According to HISS, one H2O inserted into the amorphous In2O3 network as either an intact molecule or a pair of hydroxyls (at a site beside a void where it rests at charge 0 as two hydroxyls, with O bonded to In at 2.15 Å, In at 2.17 Å, In at 2.19 Å, and O bonded to In at 2.14 Å, In at 2.17 Å) (remark: a learned potential made the glass; not checked against measurements, and a related check on crystals missed; one site in one model) has an E_2OH − E_molecule of -0.90 eV.

At the ωB97M-V on a saddle from the learned potential OrbMol-v2 level, the homogeneous gas reaction in which SiHCl3 and Zn(C2H5)2 swap ligands to yield SiCl3CH2CH3 and ZnH(C2H5) (remark: not checked against measurements; DFT didn't confirm this saddle) shows an electronic energy of the singlet transition state relative to the separated reactants of 291.2 kJ mol⁻¹.

At the r2SCAN on r2SCAN+rVV10 geometries level, an N atom (in C10H31N5Ta; bonded to 2 C and Ta; one of 3 alike) of reacted Ta(NMe2)5 (turned into C10H31N5Ta (with H from the slab, on Ga and O)) on am-InGaZnO4 with a surface OH concentration of 6.9 per nm² (0.86 nm⁻² coverage) (remark: one small patch, and a learned potential made the glass; the surface is metastable, as it has a lower form; other products may be lower) shows a ground-state q_Bader(N) of -1.27 e, a Bader charge on N in the core-hole state, including the charge of the hole of -1.19 e, a screening electrons gained by the adsorbate with the core hole (Bader count, which overstates charge transfer) of 0.16 and a range of initial-state N 1s core-level shifts among like atoms (max − min) of 0.19 eV.

At the scalar-relativistic Hartree-Fock level, the phosphorus–vanadium neutral-atom pair in isolation (lowest state found, E(AB) − E(A) − E(B)) (remark: not checked against measurements) shows a V(r = 0.15 Å) of 11785.4 eV, a V(r = 0.2 Å) of 6753.0 eV, a V(r = 0.25 Å) of 4314.7 eV, a V(r = 0.3 Å) of 2902.2 eV, a V(r = 0.35 Å) of 1972.8 eV and a V(r = 0.4 Å) of 1386.0 eV.

According to r2SCAN+rVV10, tricarbonyl(2,3-dimethylbutadiene)ruthenium adsorbed on a full inhibitor layer of acetylacetone (enol) (bound by Hacac → C5H7O2* + ½ H2; 2.7 per nm²), less one molecule per cell, on clean (111) surface of copper (lateral cell area: 1.48 nm²) (remark: not checked against measurements; the inhibitors move aside, over an unknown barrier) has a ΔE_ads for the molecularly adsorbed state (negative = stable) of -1.04 eV.

At the r2SCAN+rVV10 level, Mg and Ti co-doped wurtzite AlN (8.33% and 8.33% of cation sites, respectively) (cell and ions relaxed to zero stress, single Al40Mg4Ti4N48 SQS cell) (remark: not checked against measurements) shows a unit-cell dimension a of 3.147 Å and a lattice constant c of 4.979 Å.

According to r2SCAN-D4//ωB97X-D3(BJ), the reaction SeBr4(g) + e⁻ → SeBr3⁺(g) + Br(g) + 2e⁻ (remark: not checked against measurements) has a thermodynamic energy threshold E_thr at 0 K of 9.34 eV.

At the r²SCAN level, heavily doped InP (F-43m) with 3.7% substitution of P by S ([S] = 7.3×10²⁰ cm⁻³) (neutral dopants in a periodic supercell, lattice constants fixed at the undoped r2SCAN+rVV10 values, without SOC) (remark: the same calculation in HSE06 missed its lab check; the sampled k-points may miss some valleys) shows an optical effective mass of electrons m*_opt of 0.288 m_0 and an unscreened plasma frequency of 1.87 eV.

According to RPBE+D4, N at the coincidence interface of Ir(111) with two sheets of graphene (1 solute per 0.83 nm², 13:16 surface-cell coincidence, twist 13.9°, graphene strain -0.5% and -0.5%) (remark: the same calculation in r2SCAN missed its lab check; an idealized interface, with no sites tried inside the graphene) has a change in Griffith work of interfacial separation per solute atom (Rice-Wang, negative if embrittling), solute on the iridium fracture surface of -0.19 eV.

At the ωB97M-V/SMD//B3LYP-D4 with 12 explicit outer waters level, the aqueous equilibrium [MoO2(C6H5O2)(OH)(H2O)] ⇌ [MoO2(C6H4O2)(OH)(H2O)]⁻ + H⁺ (ligand, in any protonation state: catecholate) (remark: this method missed its lab check; the method's mean absolute error on like measurements is 1.6 log units) shows a pK_a at 25 °C of 6.3 and a standard Gibbs free energy change for the reaction at 25 °C of 36.2 kJ mol⁻¹.

According to HSE06 on r2SCAN+rVV10 geometries, Al0.75Sc0.25N (wurtzite), Lu content 4.17% of cation sites (zero pressure, single Al34Sc12Lu2N48 SQS realization, lowest switching path found with all atoms free to move independently, 48 f.u.) has a calculated E_gap (at the transition state) of 4.02 eV.

According to RPBE-D3//r2SCAN+rVV10, GaMe3 adsorbed on fluorinated wurtzite ZnO(10-10), with 11.9 F per nm² (coverage 0.75 per nm², reacted: split into GaC2H6 (on F and O) and CH3 (on Zn), 1 Ga-C bond opened) (remark: not checked against measurements; the surface is metastable, as it has a lower form; other products may be lower) has a reactive adsorption energy E_ads vs. gas-phase adsorbate (more negative = stronger binding) of -1.60 eV.

At the HSE06-D3(BJ)//r2SCAN+rVV10 level, the reaction In* + 3 F* + 3 Ga(NMe2)3(g) → In vacancy + In(NMe2)3(g) + 3 GaF(NMe2)2(g) at a top In atom (originally bonded to 6 F) on InF3(01-12) (1.17 nm² cell) (remark: r2SCAN+rVV10 missed its lab check on which materials etch) shows an overall reaction energy per removed atom of 4.42 eV.

At the scalar-relativistic MP2 level, the boron–rubidium neutral-atom pair in isolation (b = 0 trajectory on the lowest electronic state found, as a function of relative translational energy) (remark: not checked against measurements) shows an internuclear separation at closest approach for E = 1000 eV of 0.3689 Å and an internuclear separation at closest approach for E = 3000 eV of 0.221 Å.

At the scalar-relativistic r2SCAN level, the zinc–hafnium neutral-atom pair in isolation (lowest electronic state found, unrestricted calculation) shows a mean-square total spin ⟨S²⟩ at a distance of 2.4 Å of 2.24 and a mean-square total spin ⟨S²⟩ at a distance of 2.6 Å of 2.20.

According to PW6B95-D3(BJ)//ωB97X-D3(BJ), the product complex of the gas-phase protolysis RhCp(CO)2 + CH3OH → Rh(CH3O)(CO)2 + CpH (2S+1 = 1) (remark: not checked against measurements) has an enthalpy minus the summed enthalpies of the isolated reactants, all at 298 K of 83.2 kJ mol⁻¹.